DFT results

Task: estimate the B2GP-PLYP-D3(BJ)//ωB97X-D3(BJ) result for the EI fragmentation CF3CO + e⁻ → [CO]⁺ + CF3 + 2e⁻ (gas phase) (parent molecule: trifluoroacetyl radical) (remark: not checked against measurements).
Answer: thermochemical threshold energy at 0 K 14.26 eV

Q: What does ωB97M-V//ωB97X-D3(BJ) give for the gas-phase dissociative electron attachment e⁻ + SiF2(NEt2) → SiF(NEt2) + F⁻ (remark: not checked against measurements)?
A: The thermochemical threshold energy at 0 K is 1.00 eV.